Simulation summary

LaYAgAl (P4mm); r²SCAN; energy of formation -0.38 eV/atom
Ag₃GeS₄ (Pmn2₁); GGA-PBEsol; volume 21.5 Å³/atom
Ta2Ni12Si7 (P-3); LDA; calculated band gap 0.00 eV
Ga₄Al₃P₃Sb₄ (R3m), -1.6% biaxial strain parallel to (0001); SevenNet-0 (machine-learned potential); energy relative to the unstrained cell 3.579 meV/atom; mean in-plane stress, positive in tension -1.424 GPa
RhPtAg₂Al₄ (P4mm); vdW-DF-cx; density of states within about 0.2 eV of the Fermi level 0.337 states/eV per atom
Mg₂CdH₆ (Fm3̄m); r²SCAN; volume 9.3 Å³/atom
Rb₂SnClBr₅ (I4mm); HSE; volume 35.2 Å³/atom
In₃N₂As (I4̄m2); MACE-MPA-0 (machine-learned potential); lowest optical phonon at the zone centre (negative if imaginary) 58.85 cm⁻¹
CsNa₂TaSe₃O (Cm), at a pressure of 1 GPa; HSE; mean electron mass 1.50 m_e
FePdS2 (P-6m2), at 4 GPa; HISS (remark: doubtful); volume 16.6 Å³/atom
Ti3C2As (P63/mmc), -3% biaxial strain in the (10-10) plane, other dimensions held; r²SCAN; mean distance to the nearest neighbour 2.169 Å; shortest distance from Ti to its first shell of neighbours 2.075 Å; longest distance from Ti to its first shell of neighbours 2.204 Å
TiSn₃Se₈, 2D slab; HSE; ionization energy 6.25 eV
Fr₂NiH₄ (I4/mmm), at a pressure of 1.5 GPa; HSE; calculated smallest direct gap 2.774 eV; median energy of the optical transitions 9.348 eV
ordered CdS₀.₆Se₀.₄ (Immm), [001], [100] shear strain component = +0.75%; GGA-PBEsol; density of states within about 0.2 eV of the Fermi level 0.203 states/eV per atom; energy relative to the unstrained cell 0.137 meV/atom; shear stress 0.331 GPa
TlCdSbBr6 (P312); r²SCAN; mean electron mass 1.06 m_e
Au3Cu7 (C2/m); r²SCAN; lattice constant a 13.64 Å; lattice constant b 3.771 Å; lattice constant c 5.337 Å; density 12.83 g/cm³; mean distance to the nearest neighbour 2.613 Å; β of the conventional cell 102.3 °
Cu₂MoI₆ (R3̄); SOGGA; density of states within about 0.2 eV of the Fermi level 0.575 states/eV per atom; spin polarisation near the Fermi level 88.38 %; largest spin moment on one atom 1.842 μB
Ge₂Ga₂Te₅ (P3̄m1), +1% biaxial strain parallel to (0001); r2SCAN+rVV10; strain normal to the (0001) plane -0.969 %
Lu₅BiTe₄ (Immm); PET-OMAD-S (machine-learned potential) (remark: doubtful: it relaxed to a cell whose proportions differ from the given one's by over 8%); lowest optical phonon at the zone centre (negative if imaginary) -60.40 cm⁻¹
HfSi₃C₂Ge₂ (P4̄m2); WC; density of states within about 0.2 eV of the Fermi level 0.356 states/eV per atom
ZrSe₂O₆ (P3̄m1), +1.5% biaxial strain parallel to (0001); DSH; calculated smallest direct gap 6.792 eV
Sc₂FeAl₄Sn₂ (I4/mmm); HSE; calculated band gap 0.00 eV
Mg3Ni2PdGa3 (P-6); r²SCAN; density of states within about 0.2 eV of the Fermi level 0.429 states/eV per atom
Sn2PtS3Se3 (P3m1), +1% uniaxial strain along [1-100]; rev-vdW-DF2; energy relative to the unstrained cell 0.742 meV/atom; uniaxial stress, positive in tension 1.017 GPa